Simulation summary

non-crystalline InGaZnO₄ formed by cooling at 270 kelvin per picosecond, O atom (of those within 4 Å) whose 1s level changes most at an O vacancy holding two H (charge 0) by LAK on r2SCAN geometries (remark: such values missed their lab check; a learned potential made the glass; some sites include a lasting rearrangement of the glass) => average magnitude of C_Q = e²qQ/h for ¹⁷O across 8 sites 3.51 MHz, ¹⁷O NMR quadrupolar coupling magnitude abs(C_Q), lowest of 8 sites 0.74 MHz, ¹⁷O C_Q magnitude (max of 8 sites) 6.33 MHz, 1σ variation over 8 sites in the unsigned ¹⁷O NMR quadrupolar coupling C_Q 2.05 MHz
the product complex of the gas-phase reaction WF6 + Si(NH2)3 → WF5 + SiF(NH2)3, doublet; second reactant: a molecular model of a K centre, which is a threefold Si with an unpaired electron; surface modeled: silicon nitride by ωB97X-D3(BJ) => r_W–F (bond cleaved in the reaction) 3.78 Å, W-F Mayer bond order (bond broken by the reaction) 0.00, separation of the silicon and fluorine atoms between which the reaction forms a bond 1.59 Å, Mayer bond order (MBO) of the Si–F bond created during the reaction 1.16
tetragonal hafnium oxide, B-on-Hf substitution by G₀W₀@r2SCAN + r2SCAN relaxation energies (remark: the host's gap may be too narrow; the carriers probably lie mostly on the host's atoms; not converged with the cell's size; not checked against measurements) => (2+/3+) thermodynamic transition level above the valence band edge 1.72 eV
neutral Li atom interacting with a neutral Ca atom in vacuum, spin treatment: unrestricted, state: lowest found by scalar-relativistic LDA (remark: unlike r2SCAN's) => N↑ − N↓ at 0.7 Å separation 1, N↑ − N↓ at 1.1 Å separation 1, N↑ − N↓ at 1.2 Å separation 1, N↑ − N↓ at 1.3 Å separation 1, N↑ − N↓ at 1.4 Å separation 1, N↑ − N↓ at 1.5 Å separation 1